compound & space group & case & method & remark & result \\
\hline
CoPdTiZr & P4mm, no. 99 & (1 1 0) slab, 8.3 Å slab & DFT-LDA & doubtful: it includes the strain energy of another functional's geometry & surface energy σ 2.11 J/m^2 \\
Al2Ti3 & R-3m, no. 166 & - & DFT (PBEsol) & - & D(E) averaged from about 0.4 eV below to about 0.4 eV above EF 0.945 states/eV per atom; near-EF spin polarization -0.40 %; largest local magnetic moment (spin contribution) 0.387 μ_B \\